DFT results

| Formula | Space group | System | Theory | Average nearest-neighbor distance [angstrom] | Average Sb-site bond length (4 nearest neighbors) [angstrom] |
|---|---|---|---|---|---|
| Ga5SbAs6 | P3m1 | on the lattice of Ga5AlAs6 | PBEsol | 2.430 | 2.717 |